Simulation summary

HSE06 on r2SCAN geometries predicts that an O atom (of a hydroxyl; neighbours Zn at 1.96 Å (which has 4 O), Ga at 2.15 Å (5 O), In at 2.31 Å (5 O); H at 0.991 Å; 0.99 Å from the defect) at interstitial H (charge -1; as a hydroxyl; nearest metals Ga at 2.4 Å, In at 2.5 Å, Ga at 2.5 Å, Zn at 2.6 Å and Zn at 2.6 Å) in amorphous In-Ga-Zn oxide (In:Ga:Zn = 5:1:6) (remark: such values missed their lab check; a learned potential made the glass; it may ionize in a larger cell; metals trap two of the electrons, and in HSE06 such forms are almost never as stable as charge +1; includes a lasting rearrangement of the glass) has a ¹⁷O QCC (C_Q) of -5.12 MHz and a quadrupole asymmetry parameter η of 0.62.
r2SCAN+rVV10 predicts that the etch step (*O)2SiF2 + CHF3(g) → (*O)SiF3 + *OCHF2 (CHF3 breaking the Si-O back bond; once the site has reacted with 1 HF) on amorphous SiO2 with 4.1 F per nm² (at the Si that starts bonded to F at 1.56, F at 1.57, O at 1.60 and O at 1.60 Å, whose 1.60 Å bond breaks, 1.45 nm² cell) (remark: one edge is a state of the slab's back; one patch of a glass that a learned potential made; one site of one small amorphous model; the surface is metastable, as it has a lower form) has a calculated initial thin-slab band gap including surface states of 6.51 eV, a calculated thin-slab bandgap (transition state, surface states included) of 2.47 eV and a calculated E_g of the thin slab with adsorbed products, surface states included of 6.56 eV.
DFT-PBEsol gives polar orthorhombic (Pca21) ZrO2 with Zn on 3.12% of the cation sites and Mo on 3.12% of the cation sites (stress-free, one quasi-random Zr30ZnMoO64 cell, uniform polarization reversal with oxygen crossing the cation planes, through Pbcm) (remark: not checked against measurements) a polarization switching barrier of 128.2 meV per formula unit, an energy difference between the reversed and initial states at fixed dopant positions of -0.7 meV per formula unit and a half of the polarisation reversal 2P_s along the c-axis of 68.1 μC/cm2.
DFT-HSE06 predicts that a Hf atom (bonded to 5 O at 1.92 to 2.40 Å; 2.3 Å from the defect's centre; 0.6 Å into the amorphous SiO2 from the SiO2/HfO2 interface nearest the channel's lower face) at an O vacancy (charge +2; 2.6 Å into the amorphous SiO2 from the SiO2/HfO2 interface nearest the channel's lower face) in a stack of HfO₂/SiO₂/(001) Si heterostructure (remark: one small model of the interface; includes a wider rearrangement of the stack; atoms move off their sites) has a ground-state Hf partial charge from intrinsic atomic orbitals of 1.66 e.
RPBE on rescaled rev-vdW-DF2 geometries predicts that substitutional Zr at a site 2.3 Å below the Pt(111) surface (remark: the same calculation in rev-vdW-DF2 missed its lab check on pure metals) has a Zr_Pt defect formation energy with chemical potentials from solid Zr and solid Pt of -4.73 eV and a seg. energy (ref. like site at depth 4.6 Å, negative favors this site) of -0.45 eV.
DFT-HSE06 predicts that B on Mg's site next to Ga on Mg's site in MgO in Fm-3m (charge +1, spin 1/2, about Cs symmetry, nucleus: O with 1 B at 1.53 Å and 5 Mg at 2.09 to 2.40 Å, 1.53 Å from the atom with the most spin, mean of 2 alike) (remark: this charge is never the stable one) has a ¹⁷O HFC principal value A_ii (lowest in magnitude) of -56.2 MHz, a principal component of A(¹⁷O) with the second-largest magnitude of -56.6 MHz, a ¹⁷O A-tensor eigenvalue of largest magnitude of -74.8 MHz and an A_iso^core(¹⁷O) of 2.90 MHz.
ωB97X-D3(BJ) gives the gas-phase protolysis Cu(hfac)(cod) + HI → Cu(cod)I + Hhfac (Hhfac: hexafluoroacetylacetone (enol), cod: 1,5-cyclooctadiene, hfac: hexafluoroacetylacetonate) a distance between the newly bonded Cu and I atoms in the first product of 2.41 Å, a Mayer bond order between the newly bonded Cu and I atoms in the first product of 1.00, a Cu Hirshfeld charge (first product) of 0.28 e, a newly formed H–O bond distance in product 2 of 0.99 Å and a Mayer bond order between the newly bonded H and O atoms in the second product of 0.88.
DD-PBE0 on HSE06 geometries predicts that the (Sc_Ga + Mn_Ga) complex in α-GaN (charge +1, spin 3/2, about Cs symmetry, nucleus: Sc with 4 N at 2.04 to 2.12 Å, part of the defect, 3.16 Å from the atom with the most spin) has a Voronoi atomic spin population ρ of 0.007 electrons.
HSE06 ΔSCF on r2SCAN+rVV10 geometries predicts that a Ti atom (in C9H24N3Ti; bonded to 3 N, and to O of the surface) of the adsorbed product of the step O-H* + Ti(NEtMe)4 → O-Ti(NEtMe)3* + HNEtMe on anatase TiO₂(001) hydroxylated to 4.7 terminal OH groups/nm² (adsorption density 0.78 nm⁻²) (remark: its lab check passed, but had no case like this; the real surface's full reconstruction is left out; the product may have lower forms; less sure for a transition metal in a compound) has a Ti 2p3/2 binding energy shift relative to the substrate peak of -2.98 eV.
HSE06 ΔSCF on r2SCAN+rVV10 geometries predicts that an O atom (bonded to H and C, and to Hf of the surface; donating an H bond to O) of intact adsorbed CF3COOH on bare monoclinic HfO2(-111) (coverage 0.76 per nm²) (remark: not checked against measurements; at best metastable, as a reacted form is lower; a bond of the surface opens) has a BE(O 1s) − BE(O 1s of O bonded to H and C in gaseous CF₃COOH) of -3.28 eV.
LC-ωPBE-D3(BJ)/SMD//B3LYP-D4 gives aqueous-phase hydrolytic cleavage of the Si–H bond of Si(OH)₃-H with H₃O⁺ as the acid (3 extra explicit H2O, [etchant] = 1 M, associative pathway) (remark: this method missed its lab check; in ωB97M-V/SMD it lies below a neighboring minimum, so is no barrier from that side; probably too high, as the hydronium must stay beside the bond) a G_rel of the Si–O bond-forming, H-transfer transition state TS1 (25 °C, zero at separated reactants) of 66.2 kJ mol⁻¹.
LAK with a full core hole on r2SCAN geometries predicts that an O atom (neighbours In at 2.12 Å (which has 6 O), In at 2.15 Å (5 O), In at 2.16 Å (6 O), In at 2.22 Å (6 O)) in amorphous In-Zn oxide (In:Zn = 5:1) (defect-free, quenched sample 1, 1 eV broadening, energy scale calibrated to ZnO's measured peak) (remark: not checked against measurements; a learned potential made the glass) has an O K-edge XANES peak height (absolute cross section, peak 1 of 2) of 1.01 Mb and a peak absorption cross section at the oxygen K edge (2nd peak out of 2) of 0.92 Mb.
DFT-r2SCAN gives the Ce_Al defect in 2H-AlN (charge-neutral, 1 unpaired spin) a Ce–N distance to the 3 nearest N neighbors of 2.22 Å, a force constant k of the Ce–N stretch (3 nearest N atoms) of 10.2 eV/Å², a Ce–N distance (4th nearest N atom) of 2.29 Å and a Ce–N stretching force constant for the 4th nearest N atom of 8.1 eV/Å².
DD-PBE0 + transition-state theory with r2SCAN prefactors gives interstitial Cl in amorphous Ga2O3 (mean over sites) (remark: a learned potential made the glass; not checked against measurements; a lower hop is often missed; one hop doesn't show how mobile it is) a log10(rate/s⁻¹) of the lowest-barrier Cl hop to a new site, q = -1, T = 100 °C of -11.8, a log10(rate/s⁻¹) of the lowest-barrier Cl hop to a new site, q = -1, T = 250 °C of -4.7 and a log10(rate/s⁻¹) of the lowest-barrier Cl hop to a new site, q = -1, T = 400 °C of -0.8.
PW6B95-D3(BJ)//ωB97X-D3(BJ) gives the gas-phase proton-transfer reaction SiF₄ + PH₃ → PH₂SiF₃ + HF (remark: the same calculation in ωB97M-V missed its lab check on activation energies) a singlet TS enthalpy relative to isolated reactants (T = 298 K) of 228.6 kJ mol⁻¹.
rev-vdW-DF2 gives atomic hydrogen bound to Ru(101̄5) in the presence of 1.8 preadsorbed Cp ligands per nm² (slab area 1.69 × 10⁻¹⁴ cm² per cell) a d(H_ads–Ru_surf), shortest of 1.88 Å.
RPBE predicts that an ordered alloy with tungsten at a site fraction x = 1/16 on the molybdenum sublattice of Mo in No. 229 (Mo₁₅W (Pm-3m), neutral cell, [100] uniaxial tension with lateral and shear stresses relaxed) has a true tensile stress at 12.5% strain of 27.3 GPa, a true tensile stress at 13.8% strain of 26.9 GPa and a true tensile stress at 15% strain of 25.9 GPa.
DFT (LDA) predicts that zinc and tin co-doped zinc blende GaN, 12.5 at.% Zn and 12.5 at.% Sn on the cation sublattice (zero stress, one Ga₃₆Zn₆Sn₆N₄₈ special quasirandom structure (SQS)) (remark: not checked against measurements) has a lattice constant a of 4.521 Å.
DD-PBE0 on r2SCAN geometries predicts that an extra Ir atom in organosilicate low-k glass (SiCOH) with one methyl group bonded to each Si (charge state -1, E_F at midgap, averaged over the lowest-energy site of each cell) (remark: not checked against measurements; the glass is a bond-switching model) has an incorporation energy relative to an isolated Ir atom of -0.79 eV.
DD-PBE0 on HSE06 geometries gives N on O's site in ZrSiO4 in I41/amd (charge +3, spin 1, about C1 symmetry) (remark: such values missed their lab check; this charge is never the stable one; a lower, rearranged state exists; not corrected for spin contamination) a spin-spin dipolar zero-field splitting parameter D of 45720 MHz and a magnitude of the zero-field splitting parameter E (spin-spin contribution only) of 265 MHz.
HSE06 on r2SCAN geometries gives the metal atom (of those within 4 Å) whose 1s level changes most at interstitial H (charge +1) in a-InGaZnO (In:Ga:Zn = 1:3:2) (remark: such values missed their lab check; a learned potential made the glass; some sites include a lasting rearrangement of the glass) a ⁷¹Ga QCC magnitude (C_Q), max. of 15 sites where the metal is Ga of 36.7 MHz and a 1σ site-to-site scatter of the unsigned ⁷¹Ga quadrupole coupling C_Q (e²qQ/h) for 15 sites where the atom in question is Ga of 8.1 MHz.
DD-PBE0 on HSE06 geometries gives Sn on Hf's site in HfSiO4 in I41/amd (charge +1, spin 1/2, about C1 symmetry, nucleus: Hf with 8 O at 2.05 to 2.28 Å, 2.12 Å from the atom with the most spin) (remark: the isotropic part lacks core polarization) an A_iso(¹⁷⁷Hf) of -17.5 MHz and a dipolar ¹⁷⁷Hf hyperfine coupling constant T (A∥ = a_iso + 2T) of -0.65 MHz.
B3LYP-D4/C-PCM with no outer waters gives aqueous [Ag(SO4)(OH)]²⁻ (linear, singlet, ligand bound by 1 sulfuryl O; ligand, in any protonation state: sulfate) a largest harmonic wavenumber of 3798 1/cm.
DFT-PBEsol predicts that the band of the Si-Cl stretch of Cl bonded to Si (one mode per cell) at the reacting site after the step SnCl4(g) → SnCl3* + Cl* (at two bonded surface atoms (bare Si and bare Si)) on otherwise H-terminated Si(110) (computational cell 1.3 nm² in area) (remark: the product may have lower forms) has a mean length of the bonds involved in the stretch of 2.083 Å.
rev-vdW-DF2 predicts that the reaction (CH3)3CNH2* → CH3C(CH3)CH3* + NH2* on Hf/N-terminated HfN(100) (remark: not checked against measurements) has an energy of reaction with all species adsorbed separately of -0.75 eV.
DFT-HSE06 predicts that the (Zn_Al + Hf_Al) complex in alpha-Al₂O₃ (charge +1, spin 1/2, about C1 symmetry, nucleus: O with 4 Al at 1.86 to 1.99 Å, 2.4 Å from the atom with the most spin) (remark: HSE06, which gave the structure, may spread the hole too far) has a site-projected net spin of p character (PAW sphere) of 0.077 electrons.
DFT-r2SCAN predicts that the V_O–Cl complex in IrO₂ in No. 136 (3 Ir and 5 O around Cl, counting O vacancy formation relative to pure O, Cl supplied by HCl with loss of H₂) (remark: not checked against measurements) has an E_sol (no ZPE) of 4.04 eV and a zero-point-corrected energy of solution ΔE_sol of 4.07 eV.
TASK on r2SCAN+rVV10 geometries predicts that an MFM capacitor at 0 V (ferroelectric: Pca21 Hf₀.₅Zr₀.₅O₂ (111), both electrodes: Pt (111)) (6 cation planes thick, ordered alloy, fcc Pt strained to fit the film, abrupt single-domain model, polarization counted from cubic fluorite, with 1/2 O removed for each outermost cation at its top interface, polarized away from the top interface) (remark: the same calculation in HSE06 missed its lab check) has an electron SBH at the interface on the tail side of the polarization vector of 2.50 eV, an electron injection barrier at the electrode to which the polarization points of 2.77 eV, a hole barrier height for polarization directed away from the interface of 2.82 eV and a depth of the valence-band maximum below the electrode Fermi level (P toward the interface) of 2.55 eV.
rev-vdW-DF2 predicts that the reaction Cu(CF3C(O)CC(CF3)O)(hfac)* → Cu(hfac)* + CF3C(O)CC(CF3)O* on Al/Cu-terminated η2-CuAl(001) (axes b < c < a) (hfac: hexafluoroacetylacetonate) (remark: this method missed its lab check; only an estimate, as no saddle converged) has a forward activation barrier from the adsorbed reactant of 0.65 eV.
DFT-r2SCAN gives an In atom (with a share of the trapped electrons; neighbours O at 2.10, 2.10, 2.29, 2.42 and 2.51 Å; nearest metal In at 2.88 Å; 3.04 Å from the defect) at interstitial H (charge -1; as a hydroxyl; nearest metals Ga at 2.5 Å, In at 2.6 Å, In at 2.7 Å, In at 3.0 Å and In at 3.2 Å) in a-InGaZnO (In:Ga:Zn = 2:3:1) (remark: not checked against measurements; a learned potential made the glass; it may ionize in a larger cell; metals trap two of the electrons, and in HSE06 such forms are almost never as stable as charge +1; without the cell's charged background, about 0.2 eV higher per unit of positive charge; with the core hole its sign may differ) an initial-state In 1s binding energy relative to the average for indium in the defect-free film of 0.12 eV and an initial-state In 1s core-level binding energy shift relative to the same atom in the defect-free structure of 0.23 eV.
transition-state theory on r2SCAN+rVV10 gives the reaction ZnEt2 → ZnEt* + Et* (dissociative adsorption) on clean (110) surface of Cu (slab model with a 1.08 nm² lateral cell) (remark: this method missed its lab check on barriers) a log10[k(100 °C)/s⁻¹], starting from the adsorbed state of 10.8, a log10[k(200 °C)/s⁻¹], starting from the adsorbed state of 11.2, a log10[k(300 °C)/s⁻¹], starting from the adsorbed state of 11.5 and a log10[k(400 °C)/s⁻¹], starting from the adsorbed state of 11.7.
DFT-r2SCAN gives the (P_Si + B_Si) complex in sinoite (Si₂N₂O) (lowest-energy configuration for each charge state) (remark: the pair may not be bound; not checked against measurements) a relaxation volume ΔV_rel of the -2 charge state, Fermi energy at the valence band edge of 2.3 Å^3, a V_rel (q = -2, E_F = CBM) of -19.0 Å^3, a strain derivative of the defect formation energy, dE_f/dε, for biaxial tension in the (001) plane, q = -2, E_F at the VBM of -76 meV/% and a linear coefficient of E_f(ε) for uniaxial stress in the [100] direction, ε > 0 in tension, charge state -2, ε_F at the VBM of -7 meV/%.